- monoclinic MnCo3B4 (Pm, no. 6): r²SCAN+DMFT at 600 K with a fixed double counting (remark: with mostly assumed scattering) κe(600 K) from paramagnetic DMFT 9.4 W m⁻¹ K⁻¹
- cubic Os (osmium) (Fm-3m, no. 225): r²SCAN+DMFT at 600 K with a fixed double counting (remark: with mostly assumed scattering) κe(600 K) from paramagnetic DMFT 220.4 W m⁻¹ K⁻¹